formula; symmetry; system; theory; result
Ca-Pd-Ag compound Ca₅PdAg₄; P4/mmm, #123; +1% uniaxial strain along [100], other dimensions held; DFT-LDA; "electronic density of states near the Fermi level (within about 0.2 eV) 0.588 states/eV per atom; strain energy 0.633 meV atom⁻¹; uniaxial stress σ (positive in tension) 0.730 GPa"
Cu₄GeNi₂O₁₀Si; Cm, #8; -; r²SCAN; max. atomic spin moment m_s 1.696 Bohr magnetons
Co-Pt compound Co₇Pt; Fm-3m, #225; -; DFT-LDA; total magnetic moment per atom 1.46 μ_B/atom
AsGdOZn; P4/nmm, #129; -; LC-ωPBE; max. atomic spin moment m_s 6.810 Bohr magnetons
MnPt4Ni5; P4/m; -; SevenNet-0 (machine-learned potential); E_form -0.12 eV/atom
AgF₂H; R-3m, #166; -; PET-OMat-S (machine-learned potential); V/N 14.9 A^3/atom
Nb-V-Rh compound NbV₄Rh; F-43m, #216; -1.5% uniaxial strain along [001]; r²SCAN; "volumetric mass density 7.807 g/cc; average nearest-neighbor distance ⟨d_NN⟩ 2.590 Å; shortest bond length from Rh to its first coordination sphere 2.864 Å; maximum first-shell bond length around rhodium 3.022 Å; avg. transverse strain ε_T 0.548 %"
Ca2ZnO3; P-3m1; on the lattice of Ca2CdO3; GGA-PBEsol; "average nearest-neighbor distance ⟨d_NN⟩ 2.352 Å; ⟨d_NN⟩ (Zn site, 6-fold coordination) 2.292 Å"